Computed values

Calculations on ordered Mg0.25Cd0.25Zn0.5Te0.625Se0.375 (Pm, monoclinic) with r²SCAN yield an average volume per atom of 29.0 Å³/atom.

Calculations on the (110) face of CoFeSb4 (P2/m, monoclinic) (11.2 Å film) with PBEsol yield a workfunction of 4.58 eV.